DFT results

We ran DD-PBE0 on HSE06 geometries on a vacancy of Sn in rutile SnO2 (P42/mnm) (charge -1, spin 1/2, about C1 symmetry, nucleus: Sn with 6 O at 2.01 to 2.39 Å, 2.39 Å from the atom with the most spin) (remark: the state is in doubt) and found that its net spin on the atom (in its Voronoi cell) is -0.002 electrons.
We ran DFT-r2SCAN on a Ga atom (bonded to 5 O; to 4 O without the defect; 3.64 Å from the defect) at an O vacancy holding one H (charge +1; as H on metal; the missing O was bonded to 1 In, 2 Ga and 1 Zn; nearest metals Ga at 2.0 Å, Ga at 2.2 Å, Zn at 2.2 Å, In at 2.6 Å and Ga at 2.9 Å) in amorphous In-Ga-Zn oxide (In:Ga:Zn = 2:3:1) (remark: not checked against measurements; a learned potential made the glass; includes a lasting rearrangement of the glass; without the cell's charged background, about 0.2 eV higher per unit of positive charge; with the core hole its sign may differ) and found that its initial-state Ga 1s binding-energy shift (relative to its element's mean in the defect-free film) is 0.05 eV and its initial-state Ga 1s binding-energy shift (relative to the same atom without the defect) is -0.27 eV.
When a C interstitial (C_i) in beta-silicon nitride (P6_3/m, #176) (charge +3, spin 1/2, about Cs symmetry, nucleus: C with 3 N at 1.41 to 1.43 Å and 2 Si at 2.18 Å, part of the defect and with the most spin) is calculated with DFT-HSE06, the principal ¹³C hyperfine value (smallest in size) is 171 MHz, the principal ¹³C hyperfine value (middle in size) is 172 MHz, the principal ¹³C hyperfine value (largest in size) is 357 MHz and the core-polarization part of the isotropic ¹³C hyperfine coupling is -68.6 MHz.
We ran RPBE//rev-vdW-DF2 on the elementary step CH3CH(CH3)NC(CH3)NC(CH3)CH3* + O* → CH3CH(CH3)NC(CH3)NC(CH2)CH3* + OH* on Cu(111) (remark: not checked against measurements) and found that its reaction energy (each species adsorbed separately) is -0.67 eV.
When an O atom (bonded to 2 In and 2 Zn; 2.55 Å from the defect) at an O vacancy holding one H (charge +1; as H on metal; the missing O was bonded to 2 In and 1 Ga; nearest metals Ga at 1.7 Å, In at 2.0 Å, In at 2.4 Å, Ga at 3.3 Å and Zn at 3.8 Å) in amorphous InGaZnO4 of low density (4.75 g/cm³) is calculated with LAK on r2SCAN geometries (remark: such values missed their lab check; a learned potential made the glass), the quadrupole coupling C_Q of ¹⁷O is 3.34 MHz.
We ran HSE06 ΔSCF on r2SCAN+rVV10 geometries on a surface O atom (bonded to 6 Mg; 2.3 Å below the surface's top heavy atom; one of 12 alike) of (111) facet of MgO, hydroxylated to 13.1 bridging OH per nm² and found that its core-level O 1s binding energy (from the vacuum level, calibrated to one measured line) is 532.08 eV.
When the gas-phase reaction Ru(nacnac)2 → Ru(nacnac) + nacnac (nacnac: N,N'-dimethyl-2,4-pentanediiminato) is calculated with ωB97M-V//PBE0-D3(BJ) (remark: not checked against measurements; a ground state's spin is unsure), the bond dissociation enthalpy at 298 K is 406.7 kJ/mol, the Gibbs energy of reaction at 298 K and 1 bar is 334 kJ/mol, the Gibbs energy of reaction at 500 K and 1 bar is 284 kJ/mol and the Gibbs energy of reaction at 700 K and 1 bar is 234 kJ/mol.
When thermal ALD of CoAl on Al/Co-terminated CoAl(110) from Co(CO)3(NO), then Al(CH3)2Cl, then H2 (doses: 10 Pa for 2 s then 100 Pa for 10 s then 100 Pa for 10 s, with 5 s purges) is calculated with a mean-field microkinetic model on optB88-vdW//rev-vdW-DF2 (worse than guessing on published processes) (remark: this model missed its lab check; growth from the precursor alone may be false; the model has no sink for the precursor's carbon, so any that stays limits growth; saturation is unsure, as dense layers rebuild the surface; no growth of CoAl, with solid AlN favoured; that may be false, as this functional puts deposition too far uphill; not yet steady), the net Al growth per cycle (100 °C) is 0.00 atoms/nm² and the net Co growth per cycle (100 °C) is 0.00 atoms/nm².
When Ge-doped t-Hf0.5Zr0.5O2 (P42/nmc, 6.25% Ge on cation sites) (epitaxially strained to the (111) plane of the polar phase at 0% biaxial strain, in its own lowest-energy orientation, single Hf15Zr15Ge2O64 SQS) is calculated with r2SCAN+rVV10, the mean Born effective charge of Ge is 3.89 e, the mean Born effective charge of Hf is 5.28 e, the mean Born effective charge of Zr is 5.37 e and the mean Born effective charge of O is -2.62 e.
When interstitial Ag in monoclinic HfO2 (P21/c) is calculated with DFT-r2SCAN (remark: this charge state isn't settled), the distance from the Ag atom to its nearest neighbour, O (charge -2) is 2.22 Å and the distance from the Ag atom to its nearest neighbour, O (charge -3) is 2.24 Å.
When Zr adatom on a free-standing 1H-NbS2 monolayer with a V_S2 column vacancy (top and bottom S of the same column missing) (as adsorbed) is calculated with rev-vdW-DF2, the Bader charge of Zr is 1.19 e, the Hirshfeld moment of Zr is 0.00 μB, the net spin moment is 0 μB, the shortest Zr-S distance is 2.43 Å and the shortest Zr-Nb distance is 2.80 Å.
When a free-standing (010) film of 6 cation layers cut from monoclinic (P21/c) ZrO2 (at -1.5% biaxial strain, bare) is calculated with HSE06 on r2SCAN+rVV10 geometries (remark: not checked against measurements; the k-mesh can miss a band edge), the ionisation energy (mean of both faces) is 9.04 eV, the electron affinity (mean of both faces) is 3.89 eV and the calculated band gap (counting any surface states) is 5.1 eV.
When interstitial O at the coincidence interface of B20 CoSi(001) with bcc Ta(110) (energetically most stable site, one solute per 1.15 nm², matched 6:15 in surface cells, 1° rotated, Ta at 2.7% and -3.2% strain) is calculated with DFT-r2SCAN (remark: an idealized interface, with no sites tried inside the Ta; may not be fully relaxed; the host has moments that may be an artifact; the interface was relaxed in a higher electronic state), the shortest O-Ta distance from the solute is 2.01 Å, the Bader charge of the O solute is -1.38 e and the Voronoi volume of the O solute is 11.3 Å³.
We ran DFT-r2SCAN on h-BN-like GaN with 8.33% Lu substitution on the cation sublattice, layers constrained to be planar (pinned to the wurtzite polymorph's (0001) surface mesh, biaxial in-plane strain of -3%, cation disorder from a single Ga44Lu4N48 SQS) (remark: not checked against measurements) and found that its lattice constant a is 3.131 Å and its lattice constant c is 5.954 Å.
We ran HSEsol on a substitutional Fe impurity at the Si site (FeSi) in α-quartz silicon dioxide (P3_221, #154) (most favourable atomic arrangement for each defect charge) (remark: the supercell may bias an open shell's anisotropy; not checked against measurements) and found that its lowest principal value of the elastic dipole (positive if it expands the crystal) (charge +1, Fermi level at the valence band top) is -1.8 eV, its middle principal value of the elastic dipole (positive if it expands the crystal) (charge +1, Fermi level at the valence band top) is -1.2 eV and its highest principal value of the elastic dipole (positive if it expands the crystal) (charge +1, Fermi level at the valence band top) is -0.2 eV.
We ran r2SCAN+rVV10//rev-vdW-DF2 on the reaction HCl* → Cl* + H* on Al-terminated RuAl(100) precovered with 20.5 O per nm² (1.07 nm² of surface per periodic cell) (remark: not checked against measurements; the surface itself rearranges; the layer rearranges into a lower form than its reference; an adsorbed state may be short-lived; the layer has a lower arrangement that the search missed; may include a further rebuilding of the surface) and found that its reaction energy (each species adsorbed separately) is -1.77 eV.